Computed values

We ran HSEsol on triclinic AgAl<sub>27</sub>Sn<sub>14</sub>Te<sub>14</sub> [P1, triclinic] and found that its net spin moment is 0.00 μB/atom.
When rhombohedral BaCu<sub>6</sub>HgIn<sub>6</sub>O<sub>14</sub> [R-3, rhombohedral] is calculated with HSE06, the calculated smallest direct band-gap energy E<sub>g</sub>,dir is 1.93 eV, the mass per unit volume is 6.59 g/cc and the decomposition energy (negative if stable) is 52 meV atom⁻¹.
When tetragonal TaNb<sub>2</sub>Ni<sub>9</sub> [I4/mmm, tetragonal] (slab: large) is calculated with r2SCAN (remark: −0.80 eV and −0.90 eV on other faces), the ΔE_H* (r2SCAN) is -0.66 eV.
We ran r2SCAN+rVV10 on a (1 0 0)-oriented monoclinic MnIn<sub>23</sub>As<sub>8</sub>Se<sub>23</sub>Br surface [Cm, monoclinic] (remark: may be polar) and found that its surface energy γ is 0.58 J m-2.